| Formula | System | Functional | Remark | Pseudocubic lattice parameter, shortest axis [Å] | Intermediate edge length of the pseudocubic cell [Å] | Longest cell edge in the pseudocubic setting [Å] |
|---|---|---|---|---|---|---|
| polar orthorhombic (Pca21) HfO2 with Y on 6.25% of the cation sites and compensating vacancies on 1.56% of the O sites | clamped to the polar phase's (111) plane at +3% biaxial strain, in its own lowest orientation, one quasi-random Hf30Y2O63 cell | LDA | not checked against measurements | 5.059 | 5.073 | 5.251 |
| P21/c monoclinic phase of HfO2 with Al dopants on 6.25% of cation sites and W co-dopants on 3.12% | zero stress, one Hf29Al2WO64 special quasirandom structure (SQS) | r2SCAN+rVV10 | not checked against measurements | 5.072 | 5.126 | 5.282 |
| polar orthorhombic HfO2 (space group 29) with cation-site Sc at 6.25% and compensating O vacancies on 1.56% of the O sublattice | in-plane lattice fixed to the polar phase's (001) plane at -2% biaxial strain, most stable orientation of this phase, one Hf30Sc2O63 special quasirandom structure | r2SCAN | not checked against measurements | 4.929 | 5.135 | 5.262 |
| Ge/Ti co-doped orthorhombic Pbcn Hf0.5Zr0.5O2 with 3.12% Ge and 3.12% Ti on the cation sites | zero stress, one Hf15Zr15GeTiO64 special quasirandom structure (SQS) | r2SCAN+rVV10 | not checked against measurements | 4.939 | 5.164 | 5.631 |
| non-polar orthorhombic HfO2 (space group Pbcn) doped with 6.25 cat.% Gd and charge-balanced by oxygen vacancies on 1.56% of oxygen sites | in-plane lattice fixed to the polar phase's (111) plane at +3% biaxial strain, most stable orientation of this phase, one Hf30Gd2O63 special quasirandom structure | r2SCAN | not checked against measurements | 5.061 | 5.238 | 5.573 |
| tetragonal (P42/nmc) HfO2 with Al on 6.25% of the cation sites and H on 3.12% of the anion sites | stress-free, one quasi-random Hf30Al2O62H2 cell | r2SCAN | not checked against measurements; the tetragonal cell has distorted in this method | 5.042 | 5.057 | 5.210 |
| P21/c monoclinic phase of Hf0.25Zr0.75O2 with Gd dopants at 6.25% of cation sites and charge-neutralizing O vacancies at 1.56% of sites | zero stress, one Zr23Hf7Gd2O63 special quasirandom structure (SQS) | HSE06 | not checked against measurements | 5.182 | 5.205 | 5.345 |
| antipolar orthorhombic (Pbca) HfO2 with Si on 6.25% of the cation sites and Ti on 6.25% of the cation sites | stress-free, one quasi-random Hf28Si2Ti2O64 cell | LDA | not checked against measurements | 4.906 | 4.985 | 5.126 |
| antipolar Pbca ZrO2:Al (Al on 6.25% of cation sites, compensating O vacancies on 1.56% of O sites), adjacent cation planes normal to b of the polar phase filled with dopant in turn | relaxed lattice, Zr30Al2O63 simulation cell | LDA | not checked against measurements | 4.974 | 5.016 | 5.183 |
| Al,F-codoped monoclinic Hf0.5Zr0.5O2 (P21/c) with Al on 6.25% of cation sites and F on 3.12% of anion sites | zero stress, one Hf15Zr15Al2O62F2 special quasirandom structure (SQS) | r2SCAN+rVV10 | not checked against measurements | 5.106 | 5.151 | 5.312 |
| tetragonal (P42/nmc) phase of HfO2 with cation-site Al on 3.12% of cation sites and anion-site H on 1.56% of anion sites | zero stress, one Hf31AlO63H special quasirandom structure (SQS) | HSE06 | not checked against measurements; the tetragonal cell is distorted, and is tetragonal only on average | 5.055 | 5.080 | 5.212 |
| polar orthorhombic (Pca21) ZrO2 with Ga on 6.25% of the cation sites and compensating vacancies on 1.56% of the O sites | clamped to the polar phase's (001) plane at -2% biaxial strain, in its own lowest orientation, one quasi-random Zr30Ga2O63 cell | LDA | not checked against measurements | 4.907 | 5.093 | 5.220 |
| polar orthorhombic (Pca21) ZrO2 with uncompensated vacancies on 3.12% of the O sites | clamped to the polar phase's (111) plane at -2% biaxial strain, in its own lowest orientation, Zr32O62 cell | r2SCAN | not checked against measurements | 5.037 | 5.046 | 5.231 |
| antipolar orthorhombic Pbca Hf0.5Zr0.5O2 with a calcium cation fraction of 6.25% and a compensating oxygen-vacancy concentration of 3.12% of O sites | in-plane lattice fixed to the polar phase's (001) plane at 0% biaxial strain, most stable orientation of this phase, one Hf15Zr15Ca2O62 special quasirandom structure | LDA | not checked against measurements | 5.002 | 5.044 | 5.201 |
| Sc-doped, O-deficient tetragonal Hf0.75Zr0.25O2 (P42/nmc) with Sc on 12.5% of cation sites and compensating vacancies on 3.12% of O sites | zero stress, one Hf21Zr7Sc4O62 special quasirandom structure (SQS) | HSE06 | not checked against measurements; the tetragonal cell is distorted, and is tetragonal only on average | 5.072 | 5.074 | 5.140 |
| polar orthorhombic ZrO2 (space group 29) with cation-site Be at 3.12% and compensating O vacancies on 1.56% of the O sublattice | in-plane lattice fixed to the polar phase's (001) plane at +2% biaxial strain, most stable orientation of this phase, one Zr31BeO63 special quasirandom structure | PBEsol | not checked against measurements | 4.998 | 5.170 | 5.358 |
| Ba-doped, O-deficient tetragonal Hf0.5Zr0.5O2 (P42/nmc) with Ba on 6.25% of cation sites and compensating vacancies on 3.12% of O sites | in-plane lattice fixed to the polar phase's (001) plane at 0% biaxial strain, most stable orientation of this phase, one Hf15Zr15Ba2O62 special quasirandom structure | r2SCAN | not checked against measurements; the tetragonal cell is distorted, and is tetragonal only on average | 5.051 | 5.135 | 5.313 |
| P21/c monoclinic phase of Hf0.5Zr0.5O2 with Zn dopants on 6.25% of cation sites and W co-dopants on 6.25% | zero stress, one Hf14Zr14Zn2W2O64 special quasirandom structure (SQS) | r2SCAN+rVV10 | not checked against measurements | 5.095 | 5.186 | 5.259 |
| antipolar orthorhombic Pbca HfO2 with a barium cation fraction of 6.25% and a compensating oxygen-vacancy concentration of 3.12% of O sites | in-plane lattice fixed to the polar phase's (111) plane at -2% biaxial strain, most stable orientation of this phase, one Hf30Ba2O62 special quasirandom structure | r2SCAN | not checked against measurements | 4.975 | 5.103 | 5.255 |
| polar orthorhombic ZrO2 (space group 29) with cation-site Zn at 3.12% and compensating O vacancies on 1.56% of the O sublattice | in-plane lattice fixed to the polar phase's (111) plane at 0% biaxial strain, most stable orientation of this phase, one Zr31ZnO63 special quasirandom structure | LDA | not checked against measurements | 5.017 | 5.040 | 5.212 |
| Ba-doped, O-deficient tetragonal Hf0.25Zr0.75O2 (P42/nmc) with Ba on 3.12% of cation sites and compensating vacancies on 1.56% of O sites | zero stress, one Zr24Hf7BaO63 special quasirandom structure (SQS) | HSE06 | not checked against measurements; the tetragonal cell is distorted, and is tetragonal only on average | 5.110 | 5.110 | 5.221 |
| Sr/Mo co-doped orthorhombic Pbcn HfO2 with 6.25% Sr and 6.25% Mo on the cation sites | zero stress, one Hf28Sr2Mo2O64 special quasirandom structure (SQS) | r2SCAN+rVV10 | not checked against measurements | 4.987 | 5.157 | 5.610 |
| tetragonal (P42/nmc) HfO2 with Y on 6.25% of the cation sites and W on 3.12% of the cation sites | stress-free, one quasi-random Hf29Y2WO64 cell | HSE06 | not checked against measurements; the tetragonal cell is distorted, and is tetragonal only on average | 5.082 | 5.087 | 5.214 |